Simulation summary

| Compound | Space group | System | Theory | Frequency of the lowest Γ-point optical mode (negative values denote imaginary frequencies) [cm^-1] |
|---|---|---|---|---|
| PbSi4C | Imm2 | -2.4% [010] uniaxial strain | PET-OMat-S (machine-learned potential) | 74.15 |